a 6-atom Rh cluster on the β-Si3N4(10-10) surface terminated by 4.5 NH2 and 4.5 NH per nm² (most stable configuration found, no reaction with the surface) was studied in DFT (PBEsol) (remark: the same calculation in r2SCAN+rVV10 missed its lab check; an atom lies within the surface; may include a change of the surface itself), where its binding energy per atom against isolated adatoms (positive if bound) equals 1.51 eV.
Ta_6/CoSi2(111) (bare, Si-Co-Si-terminated) (most stable configuration found, no reaction with the surface) was studied in RPBE (remark: the same calculation in r2SCAN+rVV10 missed its lab check; a much lower form may have been missed; a larger cell may hold a lower, longer shape; the heaped form may be barely stable, or a saddle), where its binding energy per atom against isolated adatoms (positive if bound) equals -0.70 eV, its energy to detach one atom as an isolated adatom equals -0.35 eV, its energy per atom relative to the bulk metal equals 0.67 eV and its binding energy per atom against free atoms (positive if bound) equals 6.81 eV.
Within DFT (PBEsol), a 4-atom Re cluster on graphene (lowest form found, unreacted with the surface) (remark: the same calculation in r2SCAN+rVV10 missed its lab check) is found to have a binding energy per atom against isolated adatoms (positive if bound) of 3.80 eV and an energy to detach one atom as an isolated adatom of 5.42 eV.
adsorbed Re cluster of size n = 4 on Mo(110) (most stable configuration found, no reaction with the surface) was studied in RPBE (remark: the same calculation in r2SCAN+rVV10 missed its lab check), where its binding energy per atom against isolated adatoms (positive if bound) equals 0.25 eV, its energy to detach one atom as an isolated adatom equals 0.56 eV, its energy per atom relative to the bulk metal equals 0.92 eV, its binding energy per atom against free atoms (positive if bound) equals 6.12 eV and its energy to split into adsorbed clusters of 2 and 2 atoms equals 0.91 eV.
Nb_5/TiN(111)-Ti (clean surface, Ti-terminated) (most stable configuration found, no reaction with the surface) was studied in DFT (PBEsol) (remark: the same calculation in r2SCAN+rVV10 missed its lab check; includes a change of the slab's own moment; the slab's magnetism may be an artefact), where its binding energy per atom against isolated adatoms (positive if bound) equals 1.04 eV, its energy to detach one atom as an isolated adatom equals 1.16 eV, its energy per atom relative to the bulk metal equals 0.75 eV and its energy to split into adsorbed clusters of 3 and 2 atoms equals 1.06 eV.
Within DFT (PBEsol), Ru_4 on hydroxylated m-HfO2(-111) (2.3 terminal and 2.3 bridging OH groups per nm²) (most stable configuration found, no reaction with the surface) (remark: the same calculation in r2SCAN+rVV10 missed its lab check; the intact adatom is only metastable; rests on an intact structure that is metastable against reacting with the surface) is found to have a binding energy per atom against isolated adatoms (positive if bound) of 1.47 eV and an energy to detach one atom as an isolated adatom of 2.94 eV.
Within rev-vdW-DF2, Bi_5 on bare Ge(100)-p(2×2) featuring buckled surface dimers, no passivation (most stable configuration found, no reaction with the surface) (remark: the same calculation in r2SCAN+rVV10 missed its lab check; may include a change of the surface itself) is found to have a binding energy per atom against isolated adatoms (positive if bound) of 0.50 eV and an energy to detach one atom as an isolated adatom of 0.17 eV.
a 2-atom Mn cluster on Ti(0001) (lowest form found, unreacted with the surface) was studied in DFT (PBEsol) (remark: the same calculation in r2SCAN+rVV10 missed its lab check; includes a change of the slab's own moment; the program warned about an electronic state; the slab's magnetism may be an artefact; its magnetic state differs between methods), where its binding energy per atom against isolated adatoms (positive if bound) equals 0.11 eV, its energy to detach one atom as an isolated adatom equals 0.22 eV and its binding energy per atom against free atoms (positive if bound) equals 3.80 eV.